Calculated properties

crystal & space group & case & method & result \\
\hline
monoclinic TaNbVWTe$_8$ & Cm & +4.5% biaxial strain in the (100) plane & r2SCAN meta-GGA & magnetic moment 0.19 μB/atom \\
cubic MoSi & P2$_1$3 & - & DFT (PBEsol) & Poisson's ratio (Hill average) 0.270; longitudinal speed of sound in a polycrystal 7.362 km/s; transverse speed of sound in a polycrystal 4.132 km/s; elastic Debye temperature 565.7 K \\
hexagonal ZrScZn$_4$ & P6$_3$mc & - & HSE06 hybrid DFT & volume 17.0 Å³/atom \\
rhombohedral Co$_3$PtCu & R3m & - & r2SCAN meta-GGA & lattice constant a 2.596 Å; lattice constant c 31.32 Å; density 11.86 g/cm³; mean distance to the nearest neighbour 2.500 Å; shortest distance from Cu to its first shell of neighbours 2.540 Å; longest distance from Cu to its first shell of neighbours 2.596 Å \\